Formula  Symmetry  Method  Mean hole effective mass mh* [m0]
InGa2AsP2  Imm2, No. 44  r²SCAN+rVV10, averaged at 300 K  0.29